Sn at the (10-13)[1-210] symmetric tilt grain boundary in hcp Ru, occupying Ru lattice sites, 2.25 solutes per nm²
functional: DFT-r2SCAN
shortest Sn-Ru contact: 2.70 Å
Sn solute Bader net charge: 0.63 e
grain boundary expansion relative to the clean boundary, measured along the boundary normal: 0.09 Å